DFT results

formula	symmetry	method	magnetic moment [μB per atom]
ScAl7N8	Cm	r²SCAN	0.00